When SrIr3 [R-3m] is calculated with DFT-r2SCAN, the absorption of a small sphere in water (400 to 700 nm) is 12 μm²/μm³ and the absorption of a small sphere in water (700 to 1350 nm) is 3.6 μm²/μm³. We ran DFT-r2SCAN on orthorhombic AuBaGa3 [Cmcm, No. 63] and found that its absorption of a small sphere in water (400 to 700 nm) is 17 μm²/μm³ and its absorption of a small sphere in water (700 to 1350 nm) is 5.4 μm²/μm³.